| compound | symmetry | theory | remark | energy of formation [eV/atom] | lab value |
|---|---|---|---|---|---|
| scandium gallium aluminum oxide (Sc2GaAlO6) | R3 | DFT (r2SCAN) | - | -3.23 | - |
| FePd intermetallic | R-3m | SevenNet-0 (machine-learned potential) | - | -0.07 | - |
| BaSrHfZrO6 | P42/mmc | DFT (PBE) | doubtful: it includes the strain energy of another functional's geometry | -3.32 | - |
| cadmium magnesium arsenide (CdMg2As2) | P-3m1 | SCAN | - | -0.46 | - |
| cubic perovskite BaTiO3 | - | DFT (PBEsol) | - | -3.21 | BaTiO3 (P4mm): formation enthalpy = -1659.8 kJ/mol, or -3.4405 eV/atom (298 K) |
| RuIrNiAl intermetallic | R3m | SevenNet-l3i5 (machine-learned potential) | - | -0.23 | - |
| silver selenide (Ag2Se) | I4/mmm | MACE-MPA-0 (machine-learned potential) | doubtful | -0.06 | Ag2Se (α (naumannite), P212121): formation enthalpy = -42.73 kJ/mol, or -0.1476 eV/atom (solid-state EMF cell) |
| SnGe7 | I-42m | DFT (PBEsol) | doubtful: it includes the strain energy of another functional's geometry | 0.02 | - |